DFT results

r²SCAN predicts that the Ga₂Lu(001) surface in Imma (outermost layer Lu, subsurface 2 Ga) has a surface energy of 1.21 J/m2.
r²SCAN predicts that the AlRh₂Ti(001) surface in I4/mmm (outermost layer half a plane of Rh, subsurface TiAl) has a surface energy of 2.64 J/m2.
r²SCAN+U predicts that the B₂Mg₃MnO₈(111) surface in C2/m (outermost layer O, subsurface half a plane of Mg₂B₂, O, O, O and MgMn) has a surface energy of 1.24 J/m2.
r²SCAN gives the (101) surface of NiPt2 in I4/mmm (ending in half a plane of Ni over Pt) a surface energy of 2.08 J/m2.
r²SCAN+U gives the (11-20) surface of MnInO3 in P63cm (ending in Mn3O5 over O) a surface energy of 0.98 J/m2.
r²SCAN predicts that the AlFO₄Sr₃(101) surface in I4/mcm (outermost layer half a plane of O₂F, subsurface Sr, O, SrAl, O, Sr, O₂F and Sr) has a surface energy of 0.91 J/m2.
r²SCAN gives the F₄Zr(010) surface in P2₁/c (outermost layer 2 F, subsurface ZrF) a surface energy of 0.55 J/m2.
r²SCAN gives the As₂NiZr₂(10-14) surface in P6₃/mmc (outermost layer As, subsurface Zr) a surface energy of 1.39 J/m2.
r²SCAN gives the CaSi₃(100) surface in I4/mmm (outermost layer 4 Si, subsurface Si) a surface energy of 0.73 J/m2.
r²SCAN predicts that the Cl₄GaLi(010) surface in P2₁/c (outermost layer Li, subsurface Cl) has a surface energy of 0.11 J/m2.
r²SCAN predicts that the AgBaCa(010) surface in P2₁/c (outermost layer Ca, subsurface Ba) has a surface energy of 0.51 J/m2.
r²SCAN gives the (110) surface of Ca7In3O2 in Cmmm (ending in half a plane of Ca over CaO, Ca and In) a surface energy of 0.85 J/m2.
r²SCAN gives the α-F₃Ga(10-14) surface (outermost layer F, subsurface GaF) a surface energy of 0.93 J/m2.
r²SCAN+rVV10 gives the C₆H₁₅NO₈(101) surface in P2₁ (outermost layer H (out of 3 H), subsurface HO, H, O, 2 H (out of 3 H) and N) a surface energy of 0.32 J/m2.
r²SCAN+rVV10 gives the Bi₃O₂Se₃(001) surface in I4/mmm (outermost layer Se, subsurface Bi) a surface energy of 0.28 J/m2.
r²SCAN predicts that the (001) surface of Sr2WO5 in C2/c (ending in half a plane of O over Sr) has a surface energy of 0.71 J/m2.
r²SCAN gives the CaF₆Mg₂(20-1) surface in C2/m (outermost layer F, subsurface Mg) a surface energy of 0.60 J/m2.
r²SCAN predicts that the PdSbZr(001) surface in Pnma (outermost layer Pd, subsurface Sb) has a surface energy of 1.32 J/m2.
r²SCAN+rVV10 gives the (10-10) surface of BaCuSb in P63/mmc (ending in Cu (out of CuSb) over Sb (out of CuSb) and 2 Ba) a surface energy of 0.77 J/m2.
r²SCAN gives the (001) surface of KNbF6 in P42/mcm (ending in half a plane of K over 2 F) a surface energy of 0.21 J/m2.
r²SCAN predicts that the (010) surface of ScTaO4 in Pnc2 (ending in O over O and ScTa) has a surface energy of 1.80 J/m2.
r²SCAN predicts that the spinel O₄Sc₂Zn(100) surface (outermost layer half a plane of Zn, subsurface Sc₂O₄) has a surface energy of 1.26 J/m2.
r²SCAN+rVV10 predicts that the BaP₄Te₂(001) surface in Pnma (outermost layer P, subsurface P and BaTe) has a surface energy of 0.51 J/m2.
r²SCAN predicts that the Ba₃S₇Ti₂(001) surface in I4/mmm (outermost layer S, subsurface Ba) has a surface energy of 0.32 J/m2.
r²SCAN gives the Ga₂O₁₄P₄Sr(001) surface in P-1 (outermost layer half a plane of Ga, subsurface O) a surface energy of 1.10 J/m2.
r²SCAN gives the SbTa₃(211) surface in Pm-3n (outermost layer Ta, subsurface TaSb) a surface energy of 2.06 J/m2.
r²SCAN predicts that the FeGeTa(100) surface in Pnma (outermost layer Ta, subsurface Fe) has a surface energy of 2.63 J/m2.
r²SCAN predicts that the N₃NbSr₂(10-1) surface in C2/c (outermost layer SrNb, subsurface N) has a surface energy of 1.07 J/m2.
r²SCAN+rVV10 predicts that the rock-salt SbY(110) surface in Fm-3m (outermost layer SbY, subsurface SbY) has a surface energy of 1.31 J/m2.
r²SCAN gives the Al₁₂Si(310) surface in Im-3 (outermost layer Al, subsurface 2 Al, Al and 2 Al) a surface energy of 0.88 J/m2.
r²SCAN gives the As₂Cu₅O₁₀(001) surface in P-1 (outermost layer Cu, subsurface O) a surface energy of 0.67 J/m2.
r²SCAN gives the orthorhombic P₂W(100) surface (outermost layer half a plane of P2W, subsurface P2W) a surface energy of 2.21 J/m2.